Calculated properties

cubic HfRe<sub>2</sub> (No. 227)
functional: r²SCAN
ΔH<sub>f</sub>: -0.39 eV per atom

orthorhombic Br<sub>4</sub>K<sub>2</sub>V (No. 55)
functional: GGA-PBE
ΔH<sub>f</sub>: -1.33 eV per atom

monoclinic Cr<sub>5</sub>CsSe<sub>5</sub>Te<sub>3</sub> (No. 8)
functional: r²SCAN
ΔH<sub>f</sub>: -0.81 eV per atom

Pd4B (C222), no spin
functional: r²SCAN
ΔH<sub>f</sub>: -0.17 eV per atom

orthorhombic Cl<sub>3</sub>CrK (No. 62)
functional: GGA-PBE
ΔH<sub>f</sub>: -1.35 eV per atom
experiment: Cl3CrK (phase not stated): formation enthalpy = -203.7 kcal/mol

rhombohedral Ba<sub>2</sub>CdO<sub>6</sub>W (No. 148)
functional: PBE0
ΔH<sub>f</sub>: -2.45 eV per atom

tetragonal ClHHg (No. 129)
functional: r2SCAN+D4
ΔH<sub>f</sub>: -0.37 eV per atom

monoclinic Au<sub>4</sub>IrZn<sub>5</sub> (No. 10)
functional: r²SCAN
ΔH<sub>f</sub>: -0.23 eV per atom